- MnFe2Pt (space group Pmm2), -3% strain applied along the [010] axis: PBE calculated band gap 0.00 eV
- CuInSn (space group I4mm): PBE energy of formation 0.10 eV per atom